Task: estimate the MACE-MPA-0 (machine-learned potential) result for PdCo2Si4 [R-3m] (remark: without LO-TO splitting).
Answer: top zone-centre optical mode 358 cm⁻¹

Q: What does PET-OMat-S (machine-learned potential) give for Ag2EuGeSi [I4mm, No. 107]?
A: The bulk modulus B is 69 GPa.

Q: What does r²SCAN give for Ni5AgCu4In2 intermetallic [Cm, No. 8]?
A: The calculated electronic band gap is 0.0 eV.

Q: What does HSE06+D3 give for C23H25NO4 [P-1] (at 1 GPa)?
A: The calculated electronic band gap is 2.6 eV.